Compound & System & Method & Remark & Result \\
\hline
AlN(0001), with NH2 on three in four of the top Al atoms and NH3 on the rest & reaction N-H* + MoO2Cl2 → N-MoO2Cl* + HCl, 1.00 nm² cell & r²SCAN+rVV10 & this method missed its lab check on barriers; a higher saddle may lie on the way; a lower path may exist; includes a surface proton's move; other bonds change too; the polar slab has an unscreened field; the saddle may be that of another motion & barrier height measured from the adsorbed state 0.71 eV \\
clean Si0.5Ge0.5(001)-2×1, strained to the lattice of Si (−2.0%) & reaction Si2H6(g) → Si2H5* + H* (dissociative adsorption) at the two atoms of one dimer (bare Ge and bare Ge), 2.36 nm² cell & r²SCAN+rVV10 & this method missed its lab check on barriers; one random arrangement of the alloy & ΔE‡ (from the adsorbed state) 0.50 eV; apparent barrier referenced to separated reactants -0.14 eV; ΔE‡_rev 1.75 eV; ΔE‡_overall, largest rise from any state to a subsequent one 0.50 eV \\
clean Cu(111) surface & reaction C2H5* → C2H4 + H* at a full inhibitor layer of iodoethane (bound by EtI → C2H5* + I*; 2.7 per nm²), 1.48 nm² surface unit cell & r²SCAN+rVV10 & this method missed its lab check on layers' densities and losses & ΔE‡ 0.78 eV; reaction energy with products adsorbed 0.48 eV; overall reaction energy to the desorbed, non-interacting products 0.95 eV; desorption energy of the gaseous by-product 0.46 eV \\
fluorinated anatase TiO2(101), with 5.2 terminal F and 5.2 bridging F per nm² & etch step *TiF2 + *O + HF(g) + HF(g) → *TiF2-F + *O-H + HF(g) (HF splitting its H-F bond over TiF2 and O, with a second HF as the proton's relay), 1.16 nm² supercell & rev-vdW-DF2//r²SCAN+rVV10 & not checked against measurements & barrier height ΔE‡ above the adsorbed pre-reaction complex 1.22 eV; ΔE‡ measured from the separated reactants 0.65 eV; ΔE‡_rev (adsorbed products → TS) 0.39 eV \\
OH-terminated amorphous HfO2 (6.7 OH nm⁻²) & reaction Ru(EtCp)2 → Ru(EtCp)* + EtCp* (Ru(EtCp)2 = bis(ethylcyclopentadienyl)ruthenium), 1.19 nm² surface unit cell & rev-vdW-DF2//r²SCAN+rVV10 & r2SCAN+rVV10 missed its lab check on barriers; crowded by its periodic images; one patch of a glass that a learned potential made; the saddle may be that of another motion & barrier height measured from the adsorbed state 3.31 eV \\
H-covered Si0.75Ge0.25(001)-2×1, strained to the lattice of Si (−1.0%) & reaction SiH2(g) + H* → SiH3* (insertion in a surface bond) at a surface Si atom, 2.36 nm² cell & r²SCAN+rVV10 & not checked against measurements; no saddle was found; one random arrangement of the alloy & activation barrier from the start of the path 0.00 eV \\
H/Si(110) at a coverage of one H on every top-layer Si atom & etch step (*Si)(*SiH)2SiH + HBr(g) → (*Si)(*SiH)SiHBr + *SiH2 (HBr breaking the Si-Si chain bond), 1.25 nm² supercell & HSE06-D3(BJ)//r²SCAN+rVV10 & r2SCAN+rVV10 missed its lab check on barriers & barrier height ΔE‡ above the adsorbed pre-reaction complex 1.68 eV; ΔE‡ measured from the separated reactants 1.48 eV; backward activation energy Ea,b 1.47 eV; effective activation energy Ea,eff (greatest rise from any state to any later state) 1.68 eV \\
β-Si3N4(0001) with mixed NH2 (6.0 per nm²) and NH (6.0 per nm²) termination & reaction N-H* + GaEt3 → N-GaEt2* + C2H6 (first ligand exchange), surface cell area 1.50 nm² & RPBE//r²SCAN+rVV10 & r2SCAN+rVV10 missed its lab check on barriers & ΔE‡ (from the adsorbed state) 1.36 eV; apparent barrier referenced to separated reactants 1.60 eV; ΔE‡_rev (adsorbed products) 1.67 eV; maximum uphill energy along the full pathway through desorption, from any state to any later one 1.60 eV \\
α-phase Al2O3(0001) surface after hydroxylation, with an areal density of bridging OH of 15.3 nm⁻² & reaction O-H* + O-GaMe2* → (O)2GaMe* + CH4 (later ligand exchange; following O-H* + GaMe3 → O-GaMe2* + CH4; the grafted Ga is bonded to one O and one OH of the surface), surface cell area 1.37 nm² & RPBE//r²SCAN+rVV10 & r2SCAN+rVV10 missed its lab check on barriers & E_act 1.25 eV; ΔE‡_rev (adsorbed products) 2.12 eV \\
bare Mo(110) & reaction MoOCl4 → MoOCl3* + Cl* at a full inhibitor layer of butanethiol (bound by BuSH → C4H9S* + ½ H2; 5.9 per nm²), less one molecule per cell,, 1.54 nm² cell & optB88-vdW//r²SCAN+rVV10 & not checked against measurements; an unconfirmed saddle; its electronic state is in doubt; the inhibitors move aside, over an unknown barrier & barrier height measured from the adsorbed state -0.02 eV \\
dried amorphous SiO2, with strained, exposed Si and 1.4 free OH per nm² & reaction O-H* + HfCl4 → O-HfCl3* + HCl (first ligand exchange), surface cell area 1.45 nm² & r²SCAN+rVV10 & this method missed its lab check on barriers; a higher saddle may lie on the way; a lower path may exist; one patch of a glass that a learned potential made & ΔE‡ (from the adsorbed state) 0.90 eV; apparent barrier referenced to separated reactants -0.33 eV; ΔE‡_rev (adsorbed products) 0.48 eV; maximum uphill energy along the full pathway through desorption, from any state to any later one 0.91 eV \\
(001)-oriented tetragonal SrTiO3 with a clean SrO-terminated surface & etch step CH3F(g) → CH3 (on 1 O) + F (on 2 Sr) (CH3F breaking its C-F bond), surface unit cell of 1.21 nm² & rev-vdW-DF2//r²SCAN+rVV10 & not checked against measurements & barrier height measured from the adsorbed state 1.71 eV; energy of the TS referenced to the separated reactants 1.34 eV; activation barrier in the reverse direction 2.95 eV \\
otherwise H-covered Ge(001)-2×1 & reaction GeH3* → GeH* + H2(g) (elimination from an adsorbed fragment; the group's H leaves with one of its own H atoms) at the two atoms of one dimer (Ge-GeH3 and Ge-H), 2.56 nm² cell & rev-vdW-DF2//r²SCAN+rVV10 & not checked against measurements; a higher saddle may lie on the way; the surface rearranged as it relaxed & E_act 1.56 eV; ΔE‡_rev (adsorbed products) 0.45 eV \\
OH-terminated amorphous Ta2O5 (4.7 OH nm⁻²) & reaction O-H* + RuCpEt(CO)2 → O-Ru(C5H5)(CO)2* + C2H6 (RuCpEt(CO)2 = dicarbonyl(cyclopentadienyl)(ethyl)ruthenium), 1.27 nm² surface unit cell & HSE06-D3(BJ)//r²SCAN+rVV10 & r2SCAN+rVV10 missed its lab check on barriers; one patch of a glass that a learned potential made; the slab has a lower form & barrier height measured from the adsorbed state 1.17 eV; transition-state energy referenced to the reactants at infinite separation -0.17 eV \\
bare TiN(100) surface & reaction [C5H4N]* + Hf(NMe2)4 → NMe2* + [C5H4N]Hf(NMe2)3* (Hf(NMe2)4 = tetrakis(dimethylamido)hafnium) at a full inhibitor layer of pyridine (bound by pyridine → C5H4N* + ½ H2; 4.5 per nm²), less one molecule per cell,, 1.78 nm² surface unit cell & r²SCAN+rVV10 & not checked against measurements; from a constrained structure, not a true saddle; its electronic state is in doubt & barrier height measured from the adsorbed state 3.22 eV \\
silicon oxycarbide (amorphous, 9 at% C, 0 at% H, model formula Si42C10O64) & reaction Si-O + NH3 → Si-NH2 + H-O of one molecule with one Si-O bond, for cleavage of one 1.67 Å bond selected for a low transition-state energy, where the attacked Si has 4 O neighbors and the departing O has 2 Si neighbors, with an Si–O–Si angle of 158° & r²SCAN on r²SCAN+rVV10 geometries & barely checked against measurements; the glass is a bond-switching model; other bonds change too; probably about 0.2 eV too low, to judge by coupled cluster on molecules; includes the molecule's move from another atom, where it may react more easily & barrier height from the molecule's lowest-energy configuration adjacent to the bond 0.75 eV \\
bare C54-TiSi2(001) & reaction Ru(chd)(CO)3 → C9H7O3Ru* + H* (by C-H scission; Ru(chd)(CO)3 = tricarbonyl(1,3-cyclohexadiene)ruthenium), 1.57 nm² cell & rev-vdW-DF2//r²SCAN+rVV10 & r2SCAN+rVV10 missed its lab check on barriers; includes a rearrangement of the surface; the adsorbed molecule has a nearly broken bond; the slab has a lower form & barrier height measured from the adsorbed state 0.90 eV \\
Ge(110) with H termination away from the reaction site & reaction Br* + H* → HBr(g) (recombinative desorption) at two bonded surface atoms (Ge-Br and Sn-H), surface cell area 1.36 nm² & RPBE//r²SCAN+rVV10 & r2SCAN+rVV10 missed its lab check on barriers & E_act 1.41 eV; ΔE‡_rev (adsorbed products) 0.27 eV; maximum uphill energy along the full pathway through desorption, from any state to any later one 1.41 eV \\
clean Ru(0001) surface & reaction CoCp(CO)2 → C7H4CoO2* + H* (by C-H scission; CoCp(CO)2 = dicarbonyl(cyclopentadienyl)cobalt), 1.01 nm² surface unit cell & RPBE//r²SCAN+rVV10 & r2SCAN+rVV10 missed its lab check on barriers; a lower path may exist & barrier height measured from the adsorbed state 0.86 eV; transition-state energy referenced to the reactants at infinite separation -0.43 eV \\
LaF3(0001) facet & ligand transfer F* + HCl → Cl* + HF, which hands Cl to a top La atom (originally bonded to 9 F), surface unit cell of 1.33 nm² & HSE06-D3(BJ)//r²SCAN+rVV10 & r2SCAN+rVV10 missed its lab check on barriers & barrier height measured from the adsorbed state 0.15 eV; energy of the TS referenced to the separated reactants -0.40 eV; barrier for the reverse step, starting from the adsorbed products 0.37 eV; effective activation energy Ea,eff (largest uphill climb from any state to a later one, desorption included) 0.46 eV \\
Si(001)-2×1 surface with a single subsurface P atom beneath the reactive site, otherwise clean & reaction SiH2Cl* → SiHCl* + H* (decomposition of an adsorbed fragment; the group's H moves to a surface Si atom that is three or more bonds from its site, and its Si atom bonds to a surface Si atom that is two bonds from its site) at the two atoms of one dimer (Si-SiH2Cl and Si-Cl), surface cell area 2.36 nm² & r²SCAN+rVV10 & this method missed its lab check on barriers; a bare dimer is flat rather than buckled in some state; a spin crossing wasn't calculated; its electronic state is in doubt & E_act 0.82 eV; ΔE‡_rev 1.33 eV \\
bare monoclinic ZrO2(-111) & etch step *Zr + *OH + HCl(g) → *Zr-Cl + H2O(g) (HCl turning OH into H2O; once the site has reacted with 1 HCl), 1.33 nm² cell & RPBE//r²SCAN+rVV10 & not checked against measurements & barrier height measured from the adsorbed state 0.05 eV; energy of the TS referenced to the separated reactants 0.08 eV; barrier for the reverse step, starting from the adsorbed products 0.37 eV \\
a-MoO3 surface (4.1 OH nm⁻²) representing the native oxide of molybdenum & reaction hexyne → C6H10* (in which its C bonds to the surface's O; hexyne = 3-hexyne), 1.46 nm² surface unit cell & rev-vdW-DF2//r²SCAN+rVV10 & r2SCAN+rVV10 missed its lab check on barriers; one patch of a glass that a learned potential made; the path was followed in a higher electronic state & barrier height measured from the adsorbed state 0.95 eV; transition-state energy referenced to the reactants at infinite separation 0.45 eV \\
hydroxylated rutile SnO2(110) at terminal and bridging OH coverages of 4.7 and 4.7 per nm² & reaction O-H* + MoO2Cl2 → O-MoO2Cl* + HCl (first ligand exchange), surface cell area 1.29 nm² & ωB97M-V//r²SCAN+rVV10 & r2SCAN+rVV10 missed its lab check on barriers; sensitive to the slab's thickness & ΔE‡ (from the adsorbed state) 0.91 eV; apparent barrier referenced to separated reactants -0.17 eV; ΔE‡_rev (adsorbed products) 0.27 eV; maximum uphill energy along the full pathway through desorption, from any state to any later one 0.91 eV \\
ScF3(100), fivefold site & ligand transfer F* + AlCl(CH3)2 → CH3* + AlFCl(CH3), which hands CH3 to a top Sc atom (originally bonded to 5 F), surface unit cell of 1.62 nm² & rev-vdW-DF2//r²SCAN+rVV10 & r2SCAN+rVV10 missed its lab check on barriers; a higher saddle may lie on the way; a lower path may exist; the barrier may be largely the molecule's release from another site & barrier height measured from the adsorbed state 0.81 eV; energy of the TS referenced to the separated reactants -1.12 eV; barrier for the reverse step, starting from the adsorbed products 0.18 eV \\
4H-SiC(000-1) with single-bilayer steps and hydrogen passivation everywhere but the reaction site & reaction SiH3CH3(g) → SiH2CH3* + H* (dissociative adsorption; SiH2CH3 goes to the C atom and H to the Si atom) at an atom of a step's edge and the lower terrace's nearest (bare Si and bare C), surface cell area 2.62 nm² & rev-vdW-DF2//r²SCAN+rVV10 & r2SCAN+rVV10 missed its lab check on barriers; a barrierless path may exist; a lower path may exist; the saddle may be that of another motion & ΔE‡ (from the adsorbed state) 0.01 eV; apparent barrier referenced to separated reactants -0.68 eV; ΔE‡_rev 1.93 eV; ΔE‡_overall, largest rise from any state to a subsequent one 0.01 eV \\
clean Si(001)-(2×1) under −3.0% biaxial strain & reaction Ga (adatom) + Si (top layer) → Ga (top layer) + Si (adatom) (an adatom's exchange into the top layer), surface cell area 2.22 nm² & r²SCAN+rVV10 & not checked against measurements; a bare dimer is flat rather than buckled in some state; a structure isn't fully relaxed & E_act 1.31 eV; ΔE‡_rev 0.65 eV \\
amorphous AlOF & ligand transfer F* + AlCl(CH3)2 → CH3* + AlFCl(CH3), which hands CH3 to a top Al atom (originally bonded to 4 F and 2 O), 1.39 nm² cell & RPBE//r²SCAN+rVV10 & r2SCAN+rVV10 missed its lab check on barriers; a higher saddle may lie on the way; a lower path may exist; one site of one small amorphous model; other bonds change too; the barrier may be largely the molecule's release from another site; the starting site has a lower form & barrier height measured from the adsorbed state 3.06 eV \\